First-principles data

HISS predicts that intermetallic CaMg₃Zn (010) (P2₁/m, No. 11) (8.5 Å thick) (remark: doubtful) has an electronic DOS in a window of about ±0.2 eV centered on the Fermi energy of 0.359 states/eV per atom.

HSE06 gives intermetallic TiTa₈ (100) (I4/mmm, No. 139) (19.6 Å thick) an electronic DOS in a window of about ±0.2 eV centered on the Fermi energy of 1.048 states/eV per atom.

HSE06 predicts that intermetallic Ag₄Al₃ (110) (C2/m, No. 12) (8.3 Å thick) (remark: doubtful) has an electronic DOS in a window of about ±0.2 eV centered on the Fermi energy of 0.221 states/eV per atom.

PBEsol gives the (110) surface of TaRuCoGa (F-43m) (6.4 Å film) an electronic DOS in a window of about ±0.2 eV centered on the Fermi energy of 0.611 states/eV per atom and a maximum atom-resolved spin moment of 0.000 μ_B.

HISS predicts that D019 Ti₃Sn (10-11) (P6₃/mmc, No. 194) (3.4 Å thick) has an electronic DOS in a window of about ±0.2 eV centered on the Fermi energy of 0.889 states/eV per atom.

PBEsol predicts that the (10-11) surface of Au₂SnSb₂ (gold tin antimonide) (R-3m, No. 166) (10.6 Å thick) has an electronic DOS in a window of about ±0.2 eV centered on the Fermi energy of 0.419 states/eV per atom.

MGGAC predicts that the (100) surface of ScFe4As2 (P42/mnm) (10.4 Å film) has an electronic DOS in a window of about ±0.2 eV centered on the Fermi energy of 0.568 states/eV per atom, a spin polarization P close to the Fermi level of -38.20 % and a maximum atom-resolved spin moment of 2.904 μ_B.

optB88-vdW predicts that intermetallic AuCu₂Zn (100) (I-4m2, No. 119) (9.4 Å thick) (remark: doubtful) has an electronic DOS in a window of about ±0.2 eV centered on the Fermi energy of 0.261 states/eV per atom.

HSEsol gives intermetallic RhAuIn₄ (101) (P4/mmm, No. 123) (3.7 Å thick) an electronic DOS in a window of about ±0.2 eV centered on the Fermi energy of 0.525 states/eV per atom.

HSE06 predicts that the (11-20) surface of ZrNb₃Al₂C₂ (zirconium niobium aluminum carbide) (P3m1, No. 156) (4.7 Å thick) has an electronic DOS in a window of about ±0.2 eV centered on the Fermi energy of 0.506 states/eV per atom.

vdW-DF-cx predicts that the (001) surface of Ca₄In₂O (calcium indium oxide) (I4₁/amd, No. 141) (13.7 Å thick) has an electronic DOS in a window of about ±0.2 eV centered on the Fermi energy of 0.752 states/eV per atom.

PBEsol predicts that the (110) surface of Mn4Co3Ni (P4/mmm) (4.0 Å film) has an electronic DOS in a window of about ±0.2 eV centered on the Fermi energy of 1.429 states/eV per atom, a spin polarization P close to the Fermi level of 43.46 % and a maximum atom-resolved spin moment of 3.326 μ_B.

HSE06 predicts that intermetallic Pt₃Ag₂ (R-3m, No. 166) has an electronic DOS in a window of about ±0.2 eV centered on the Fermi energy of 0.536 states/eV per atom.

r²SCAN gives a slab cut parallel to the (100) plane of intermetallic Ag₈Cu (film thickness ~9 Å, {731}-oriented with respect to the parent cubic axes, Zn in place of the outermost Ag) an electronic DOS in a window of about ±0.2 eV centered on the Fermi energy of 0.269 states/eV per atom.

HSE06 gives the (010) surface of V5Ge (Cmmm) (6.1 Å film) an electronic DOS in a window of about ±0.2 eV centered on the Fermi energy of 1.073 states/eV per atom.

r2SCAN+SOC predicts that the (100) surface of LuPb2 (I4/mmm) (7.7 Å film) has an electronic DOS in a window of about ±0.2 eV centered on the Fermi energy of 0.907 states/eV per atom.